cubic Y2O3, interstitial O, charge -2, atom: Y with 7 O at 2.22 to 2.51 Å, 2.2 Å from the defect / HSE06 ΔSCF on r2SCAN geometries (remark: such values missed their lab check, which had only other elements) / Y 3d BE shift referenced to the same crystallographic site in the pristine host: -0.78 eV / ΔE_B(Y 3d) relative to the perfect-crystal Y site average: -0.81 eV